According to GGA-PBE, GaAl3B2P6 (space group No. 8) (-4.5% biaxial strain in the (100) plane, other dimensions held) has a hole mass (harmonic mean over directions) of 0.408 m_e, an energy relative to the unstrained cell of 54.91 meV/atom and a mean in-plane stress, positive in tension of -12.19 GPa. At the PBE+D3(BJ) level, BiSbO4 (space group P21/c) (-4.5% biaxial strain in the (001) plane) (remark: doubtful) shows a hole mass (harmonic mean over directions) of 1.699 m_e. At the LDA level, Sc2InN3 (space group No. 71) (-1% uniaxial strain along [010]) (remark: doubtful) shows a hole mass (harmonic mean over directions) of 0.475 m_e. At the r²SCAN level, Ga3PAs2 (space group No. 9) (+0.75% biaxial strain in the (010) plane) shows a hole mass (harmonic mean over directions) of 0.171 m_e, an energy relative to the unstrained cell of 1.205 meV/atom and a mean in-plane stress, positive in tension of 1.272 GPa. At the revPBE level, aluminum phosphate (space group No. 82) (+2.4% uniaxial strain along [110]) shows a hole mass (harmonic mean over directions) of 3.355 m_e. At the GLLB-SC level, Cu2InAlSe4 (space group P-3m1) (+2.25% uniaxial strain along [11-20]) shows a hole mass (harmonic mean over directions) of 0.654 m_e. According to GGA-PBEsol, alpha-bismuth triborate (+2.25% biaxial strain in the (100) plane) (remark: doubtful) has a hole mass (harmonic mean over directions) of 1.596 m_e. At the GGA-PBE level, Al2AsSb (space group No. 156) (+2% uniaxial strain along [0001], other dimensions held) (remark: doubtful: the gap is so narrow that the bands may be inverted) shows a hole mass (harmonic mean over directions) of 0.170 m_e.